AgIr<sub>3</sub>Sc<sub>4</sub> in R-3m, No. 166 was studied in GGA-PBEsol, where its C<sub>33</sub> equals 245.7 GPa, its C<sub>44</sub> equals 46.45 GPa, its VRH Poisson's ratio equals 0.354, its aggregate compressional wave velocity V<sub>P</sub> equals 4.561 km s⁻¹, its polycrystalline shear wave velocity equals 2.167 km s⁻¹ and its Debye temperature from elastic constants equals 282.9 K. AlGa<sub>2</sub>In<sub>3</sub>N<sub>6</sub> in P1, No. 1 was studied in HSE, where its computed E<sub>g</sub> equals 1.7 eV. S substituting for P (SP) (site 3 of 4) in As<sub>3</sub>Ga<sub>2</sub>In<sub>5</sub>P<sub>4</sub> in Cm, No. 8 (1 in 12) was studied in SevenNet-l3i5 (machine-learned potential), where its substitution energy equals -0.5 eV. Within r²SCAN-L, a neutral Ra vacancy (Vac<sub>Ra</sub>) in NbO<sub>6</sub>Ra<sub>2</sub>V in Fm-3m, No. 225 (30-atom cell, from the pure elements) (remark: not the ground state; doubtful: it includes the strain energy of another functional's geometry) is found to have a formation energy of 4.6 eV. Within r²SCAN+rVV10, Au substituting for Pt (AuPt) (next to 5 Al and 7 Pt) in Al<sub>3</sub>Pt<sub>5</sub> in Pbam, No. 55 (1 in 20) is found to have a substitution energy of 1.1 eV. Cd substituting for Si in B20 NiSi in P213 (1 in 16) was studied in r²SCAN, where its DOS within ~0.4 eV of E<sub>F</sub> equals 0.301 states/eV per atom. Within LDA, UNi4In in F-43m (remark: doubtful) is found to have a maximum local spin moment of 0.001 μ_B. a (010)-oriented BiNbO<sub>4</sub> surface in C2/c, No. 15 (16.8 Å film) was studied in MACE-MPA-0 (machine-learned potential), where its surface formation energy equals 0.6 J m⁻². Within MACE-MPA-0 (machine-learned potential), Nb8Au in I4/mmm is found to have a volume per atom of 18 Å³/atom. Br substituting for Te (BrTe) in BTeZr<sub>2</sub> in P6<sub>3</sub>/mmc, No. 194 (12.5% Br) was studied in mBEEF, where its DOS within ~0.4 eV of E<sub>F</sub> equals 0.412 states/eV per atom. a (100)-oriented PtRh<sub>2</sub> surface in I4/mmm, No. 139 (8.1 Å film) was studied in r²SCAN, where its E<sub>vac</sub> − E<sub>F</sub> equals 4.9 eV. a (10-10)-oriented Mg<sub>3</sub>PtRu<sub>2</sub>Sn<sub>3</sub> surface in P-62m, No. 189 (6.5 Å film) was studied in HSE (remark: doubtful: it includes the strain energy of another functional's geometry), where its surface formation energy equals 1.3 J m⁻².